LAK on r2SCAN geometries gives an O atom (bonded to 4 Ga at 1.85 to 2.13 Å) (the higher in coupling of 2 such) in amorphous gallium zinc oxide with an atomic Ga:Zn ratio of 5:1 (no defects, quench #8) (remark: such values missed their lab check; a learned potential made the glass) an oxygen-17 quadrupolar coupling C_Q of 2.17 MHz.
r2SCAN + T-matrix and Boltzmann transport gives oxygen-site nitrogen in baddeleyite-type hafnium oxide (threefold O site, charge +4, 1 unpaired electron, N relaxed off the site, like an interstitial beside a vacancy, no free-carrier scattering, 1e20 defects/cm³, axes a < b < c) (remark: this method missed its lab check on dopants that give free carriers; the defect's scattering is probably a little low; leaves out scattering by the defect's spin or reorientation; the host's anharmonic force constants fit less well than usual) a κ$_{ph}$ (∥ a, 300 K) of 9.67 W/(m K), a lattice contribution to the thermal conductivity along [010] at 300 K of 10.5 W/(m K) and a κ$_{lat}$ normal to the ab plane at 300 K of 8.45 W/(m K).
r2SCAN meta-GGA predicts that an O atom (bonded to 2 In and 1 Ga; 2.96 Å from the defect) at an O vacancy (charge 0; the missing O was bonded to 1 In and 2 Ga; nearest metals Ga at 1.5 Å, Ga at 1.7 Å, In at 2.7 Å, Ga at 3.3 Å and Zn at 3.6 Å) in amorphous 3:2:1 indium-gallium-zinc oxide (remark: such values missed their lab check; a learned potential made the glass) has an oxygen-17 quadrupolar coupling C_Q of 5.40 MHz and an asymmetry parameter η of the electric field gradient tensor of 0.29.
B3LYP-D4/C-PCM predicts that the third first-order saddle point for F⁻-induced rupture of the Si-O bond in a SiF$_3$-OSiH$_3$ cluster representing SiO$_2$, in aqueous solution (1 further explicit water, etchant at 1 mol/L, associative path; at this point: H transfer) has a d(Si–O) for the bond to the leaving group of 1.931 angstrom and a magnitude of the imaginary vibrational frequency of 1196 1/cm.
HSE06-D3(BJ)//r2SCAN+rVV10 gives the reaction AlMe3 → AlMe2* + Me* (dissociative adsorption) on clean rutile TiO$_2$(110) (surface cell area 1.15 nm²) (remark: not checked against measurements; sensitive to the slab's thickness) an energy of adsorption before reaction, with negative values for bound states of -1.73 eV and an energy change from the separated reactants to the product, at the best site located of -2.43 eV.
HSE06 hybrid DFT predicts that indium-site gold in bixbyite indium oxide (In site, CN = 6 (O), d$_{avg}$ = 2.18 Å, M = 1 μB (q = +1), 0 μB (q = 0), metastable at q = 0) (remark: one charge is never the lowest (negative U); such barriers missed their lab check, and real ones can be far lower) has an electron capture barrier E$_b$ (classical, CCD, initial charge state q = +1) of 0.01 eV and a Marcus-theory energy barrier to electron capture, initial charge +1 of 0.00 eV.
r2SCAN on HSE06 geometries predicts that a fluorine–hydrogen defect pair ($\mathrm{F_{O}}$–$\mathrm{H_{i}}$) in zirconium silicate in I4$_1$/amd (charge +1, spin 1/2, about C1 symmetry, nucleus: Zr with 7 O at 2.12 to 2.49 Å and 1 F at 2.35 Å, with the most spin) (remark: this charge is never the stable one) has a ∫(ρ↑ − ρ↓) dV over the atom's Voronoi cell of 0.660 electrons.
rev-vdW-DF2 predicts that an ordered monolayer of the thiol C12H23F3S (R-SH → RS* + ½ H2, R = 12,12,12-trifluorododecyl) on unmodified NiAl (110) surface (Γ = 3.46 molecules nm⁻², 2/cell) has a number of gauche defects in the tails of 0 per cell, an average number of bonds between adsorbate and surface, N$_b$ of 2 per molecule, a mean bond length between adsorbate S and surface Ni of 2.29 angstrom and a mean bond length between adsorbate S and surface Al of 2.37 angstrom.
HSE06 on r2SCAN geometries predicts that an extra Ni atom in amorphous Ta3N5 (charge +1, Fermi level at mid-gap, mean over cells' lowest sites) (remark: not checked against measurements; a learned potential made the glass) has a solution energy referenced to the isolated Ni atom of -4.20 eV.
transition-state theory on RPBE with r2SCAN+rVV10's prefactor predicts that a single Ni adatom on Au(111) under 3% of biaxial tension (remark: not checked against measurements; functionals disagree on its spin; the prefactor is assumed, and may be tenfold off; only a scale, as the barrier is under 3 kT) has a rate per path of the adatom exchange mechanism with a surface-layer atom at 250 °C of 4.5e+11 s⁻¹ and a rate per path of the adatom exchange mechanism with a surface-layer atom at 400 °C of 7.3e+11 s⁻¹.
r2SCAN on r2SCAN+rVV10 geometries gives a surface Ru atom (bonded to H, O and 9 Ru; 1.1 Å below the adsorbate-free surface's top heavy atom; one of 2 alike) beside reacted dicobalt hexacarbonyl tert-butylacetylene (split into C12H9Co2O6 (on O and Ru) and H (on Ru)) on (2×2)-O/Ru(0001) (0.25 ML, hcp hollow) (adsorbed at a surface density of 0.57 × 10¹⁴ per cm²) (remark: other products may be lower) a ground-state partial charge on Ru from Bader analysis of 0.26 e, a Ru Bader charge (core-hole state, incl. hole charge) of -0.06 e and a max–min spread in initial-state Ru 3d5/2 chemical shifts among like atoms of 0.08 eV.
r2SCAN on HSE06 geometries gives gallium-site palladium in beta-gallium oxide in C2/m (charge -1, spin 1, on the Ga site with 6 O at a mean 2.00 Å, about Cs symmetry, nucleus: Ga with 4 O at 1.79 to 1.87 Å, 3.4 Å from the atom with the most spin, mean of 2 alike) (remark: the isotropic part lacks core polarization; in a test radical the isotropic part was over 25% off the all-electron value) a ⁶⁹Ga isotropic hyperfine coupling of 13.0 MHz and a ⁶⁹Ga anisotropic hyperfine parameter b (A∥ = a + 2b) of 1.15 MHz.
PBEsol on r2SCAN geometries predicts that silver hopping between interstitial positions in zirconium diboride in P6/mmm (remark: not checked against measurements; a lower path may be missing) has a barrier to migration parallel to the (001) plane of 3.74 eV, an upper bound on the 3D migration barrier of 4.00 eV and a direct interstitial hopping barrier (no intermediate substitutional configuration) of 0.12 eV.
r2SCAN+rVV10//rev-vdW-DF2 predicts that the NbSi$_2$(10$\bar{1}$2) surface reaction CHC* → C2* + H* (Si-terminated slab, 11.7 at./nm² of preadsorbed Si) (1.53 nm² surface supercell) (remark: the same calculation in rev-vdW-DF2 missed its lab check on clean surfaces' barriers; the surface itself rearranges; the layer has a lower arrangement that the search missed; the barrier may be too high, as the path starts above the reactants' lowest state; a lower path, on which other bonds change too, may exist) has an activation energy from the adsorbed reactant of 2.02 eV.
HSE06+D3(BJ) gives interstitial O near the interface of amorphous HfO2 on monolayer MoS2 (0.1 Å into the monolayer MoS2 from interface 2, bonded to 3 Hf at charge +2, bonded to 3 Hf at charge -2) (remark: one site in one model; one charge is only metastable; includes a wider rearrangement of the stack; the defect moves or rebonds away from this site; its depth differs with its charge; this method missed its lab check; includes rebonding) a ΔQ between the relaxed geometries of charge states 0 and -1 of 11.8 amu^½ Å.
PBE0-D3(BJ)/SMD//B3LYP-D4 gives acid hydrolysis of the Ga–Sb bond in the GaSb cluster model GaCl$_2$(H$_2$O)-SbH$_2$ by aqueous H$_3$O⁺ (3 additional explicit water molecules, 1 M etchant, hydrolysis) (remark: this method missed its lab check; includes the metal's uptake of water; the metal may hold too few waters) a free energy ΔG of the uncleaved intermediate (no group other than water added to the metal) measured from the separate reactants at 25 °C of 60.5 kJ/mol.
r2SCAN meta-GGA gives an In atom (with a share of the trapped electrons; neighbours O at 2.15, 2.17, 2.19 and 2.33 Å; nearest metal In at 2.78 Å; 1.99 Å from the defect) at an O vacancy holding one H (charge -1; as H on metal; the missing O was bonded to 2 In and 1 Zn; nearest metals In at 1.4 Å, In at 2.0 Å, Zn at 3.1 Å, Zn at 3.2 Å and In at 3.7 Å) in amorphous In-Zn oxide (In:Zn = 2:1) (remark: such values missed their lab check, which had only other elements; a learned potential made the glass; metals trap two of the electrons, and in HSE06 such forms are almost never as stable as charge +1; includes a lasting rearrangement of the glass) a C_Q (e²qQ/h) of ¹¹⁵In of -306 MHz and an asymmetry parameter η of the electric field gradient tensor of 0.49.
DFT (PBEsol) predicts that the clean TiC(100) surface with an adsorbed Nb_2 cluster (lowest-lying isomer found, unreacted with the support) (remark: the same calculation in r2SCAN+rVV10 missed its lab check) has an island binding energy per atom with respect to well-separated adatoms (> 0 if bound) of 0.48 eV, a detachment energy of one atom to an isolated adatom of 0.96 eV and a formation energy per metal atom (reference: bulk metal) of 1.79 eV.
PBE0-D3(BJ)//ωB97X-D3(BJ) predicts that the gas-phase dissociative ionization e⁻ + Sn(tBu)(NMe2)2 → Sn(tBu)(NMe2) + NMe2⁺ (rearranged) + 2 e⁻ (remark: not checked against measurements) has a thermodynamic energy threshold E$_{thr}$ at 0 K of 7.06 eV.
ωB97M-V//ωB97X-D3(BJ) predicts that the gas-phase metathesis reaction Ti(N(CH$_3$)$_2$)4 + SiH(CH$_3$)$_3$ ⟶ TiH(N(CH$_3$)$_2$)3 + Si(CH$_3$)$_3$(N(CH$_3$)$_2$) (remark: not checked against measurements; a lower saddle may exist) has an enthalpy of the singlet transition state relative to the separated reactants at 298 K of 65.5 kJ/mol.
HSE06 hybrid DFT gives platinum at an interstitial site in normal spinel magnesium aluminate (each chemical potential set to the energy per atom of the pure element) (remark: a lower state may be missing; a hybrid suits this metal reservoir poorly; not checked against measurements) a ΔH$_f$ (E$_F$ = E$_{VBM}$ + E$_g$/2) of 8.07 eV, a most stable charge state with the Fermi level at midgap of 0.00 e, an E$_f$(q = +2, E$_F$ = E$_{VBM}$) of 1.56 eV, an E$_f$(q = +1, E$_F$ = E$_{VBM}$) of 4.63 eV and an E$_f$(q = 0, E$_F$ = E$_{VBM}$) of 8.07 eV.
RPBE on r2SCAN geometries predicts that vacancy-assisted rhodium migration in titanium disilicide in Cmcm (replacing silicon, paired with a silicon vacancy, with a < c < b) (remark: not checked against measurements) has an impurity–vacancy binding energy (positive if attractive) of -0.18 eV.
DD-RSH-CAM predicts that arsenic-site oxygen in luzonite-type Ga$_{0.75}$Al$_{0.25}$As (ordered phase of the alloy) (remark: this method missed its lab check) has a (−1/+1) CTL above the VBM of 1.03 eV and a (−1/+1) CTL below the CBM of 0.87 eV.
optB88-vdW//rev-vdW-DF2 gives the reaction ZrCp2Cl2* + AlI3* → ZrCp2Cl* + AlClI3* on Al-terminated D023-ZrAl3(110) (remark: this method puts whole depositions too far uphill) a reaction energy at infinite separation of the adsorbed species of 0.47 eV.